DFT-r2SCAN run on Ni₁₅WTa₄ (I4/m, No. 87) finished: density = 12.45 g/cm³, energy above competing phases = 3 meV/atom, cohesive energy = 5.76 eV/atom, states at Fermi level = 0.34 per eV per atom
DFT-r2SCAN run on Cu₄BiNa₂O₈ (P2₁/c, No. 14) finished: density = 5.66 g/cm³, energy above competing phases = 45 meV/atom, cohesive energy = 3.86 eV/atom, states at Fermi level = 0.22 per eV per atom
DFT-r2SCAN run on Cs₅Ge₃ (Amm2, No. 38) finished: density = 2.95 g/cm³, cohesive energy = 2.03 eV/atom, states at Fermi level = 0.39 per eV per atom
r2SCAN+U run on MnFeTiSb₂P₆O₂₄ (P1, No. 1) finished: density = 3.63 g/cm³, energy above competing phases = 29 meV/atom
r2SCAN+rVV10 run on LuCuS2 (C2/m) finished: density = 6.57 g/cm³, energy above competing phases = 56 meV/atom, cohesive energy = 5.21 eV/atom
DFT-r2SCAN run on Sr₅NaGeSe₅ (P4̄2m, No. 111) finished: density = 4.25 g/cm³, energy above competing phases = 36 meV/atom, cohesive energy = 4.19 eV/atom
DFT-r2SCAN run on Al₁₂Ag (R3̄, No. 148) finished: density = 3.43 g/cm³, energy above competing phases = 28 meV/atom, cohesive energy = 3.52 eV/atom, states at Fermi level = 0.36 per eV per atom
r2SCAN+rVV10 run on CuBaN (P4₂/mmc, No. 131) finished: density = 6.19 g/cm³, energy above competing phases = 90 meV/atom, cohesive energy = 4.15 eV/atom, states at Fermi level = 0.16 per eV per atom
DFT-r2SCAN run on Ir₈Rh₂Mn₇V₂ (Immm, No. 71) finished: density = 14.35 g/cm³, energy above competing phases = 30 meV/atom, cohesive energy = 5.72 eV/atom, states at Fermi level = 0.59 per eV per atom
r2SCAN+U run on WFe₂O₆ (Pbcn, No. 60) finished: density = 6.82 g/cm³, energy above competing phases = 10 meV/atom
r2SCAN+rVV10 run on Hg₂GeSiP₄ (I4̄2m, No. 121) finished: density = 6.02 g/cm³, energy above competing phases = 91 meV/atom, cohesive energy = 3.05 eV/atom, states at Fermi level = 0.01 per eV per atom
r2SCAN+rVV10 run on W₄BaN₅ (P4/mmm, No. 123) finished: density = 11.72 g/cm³, energy above competing phases = 73 meV/atom, cohesive energy = 6.61 eV/atom, states at Fermi level = 0.22 per eV per atom
r2SCAN+rVV10 run on Al₂Mg₅Te₄Se₄ (I4̄m2, No. 119) finished: density = 3.71 g/cm³, energy above competing phases = 74 meV/atom, cohesive energy = 3.53 eV/atom
r2SCAN+rVV10 run on Y₂CaTe₄ (P2₁/c, No. 14), no spin finished: density = 4.87 g/cm³, cohesive energy = 4.61 eV/atom
HSEsol run on C51O (R3) finished: density = 3.60 g/cm³, energy above competing phases = 143 meV/atom
DFT-r2SCAN run on Sr2CaSiO5 (P4/ncc) finished: density = 4.07 g/cm³, energy above competing phases = 52 meV/atom, cohesive energy = 5.95 eV/atom
r2SCAN+rVV10 run on Bi₈Pb₄Hg₂Pt₁₅Te₂ (R3̄m, No. 166) finished: density = 14.64 g/cm³, energy above competing phases = 41 meV/atom, cohesive energy = 4.46 eV/atom, states at Fermi level = 0.41 per eV per atom
DFT-r2SCAN run on K3WAsSe3 (Pnma) finished: density = 3.94 g/cm³, energy above competing phases = 21 meV/atom, cohesive energy = 3.55 eV/atom
r2SCAN+rVV10 run on Pr₆Ca₂O₇Br₈ (Pmm2, No. 25), no spin finished: density = 5.65 g/cm³
r2SCAN+rVV10 run on TlBa2Ta3O10 (P4/mmm) finished: density = 8.14 g/cm³, cohesive energy = 6.84 eV/atom
DFT-r2SCAN run on Ca3Mg3Al10Te20 (R3) finished: density = 4.25 g/cm³, energy above competing phases = 46 meV/atom, cohesive energy = 3.40 eV/atom
DFT-r2SCAN run on RuNdSiH (P4/nmm, No. 129) finished: density = 7.02 g/cm³, energy above competing phases = 30 meV/atom, states at Fermi level = 0.32 per eV per atom
DFT-r2SCAN run on PtTi₅B₈ (Pmmm, No. 47) finished: density = 6.49 g/cm³, energy above competing phases = 27 meV/atom, cohesive energy = 6.69 eV/atom, states at Fermi level = 0.23 per eV per atom
DFT-r2SCAN run on RuSbAs (P2₁/c, No. 14) finished: density = 8.62 g/cm³, energy above competing phases = 20 meV/atom, cohesive energy = 4.25 eV/atom [experimental value: RuSbAs (loellingite, Pnnm): density = 8.45 g/cm³ (298 K)]
DFT-r2SCAN run on Cu₃Os₅Er₈ (Pm3̄m, No. 221) finished: density = 13.48 g/cm³, states at Fermi level = 0.335 per eV per atom
r2SCAN+rVV10 run on tantalum diselenide (C2/m, No. 12) finished: density = 8.50 g/cm³, energy above competing phases = 20 meV/atom, cohesive energy = 5.50 eV/atom, states at Fermi level = 0.40 per eV per atom [experimental value: TaSe2 (2H, P63/mmc): density = 8.66 g/cm³]
r2SCAN+U run on Ba4AgMo5O20 (P-1) finished: density = 4.97 g/cm³, energy above competing phases = 32 meV/atom
r2SCAN+rVV10 run on Al₂NaCsTe₂S₂ (C2/c, No. 15) finished: density = 3.39 g/cm³, energy above competing phases = 64 meV/atom, cohesive energy = 3.72 eV/atom
DFT-r2SCAN run on AgTa2Re2O12 (C2) finished: density = 7.67 g/cm³, cohesive energy = 6.11 eV/atom, states at Fermi level = 0.164 per eV per atom
DFT-r2SCAN run on CoFe₃ (P4/mmm, No. 123) finished: density = 8.17 g/cm³, energy above competing phases = -1 meV/atom, states at Fermi level = 0.32 per eV per atom
DFT-r2SCAN run on PtCa₂Si₃ (Fmmm, No. 69) finished: density = 4.79 g/cm³, energy above competing phases = 7 meV/atom, cohesive energy = 4.82 eV/atom, states at Fermi level = 0.33 per eV per atom
SCAN run on Cu₂Lu₂Ba₃O₅Te₂ (I4/mmm, No. 139) finished: density = 7.45 g/cm³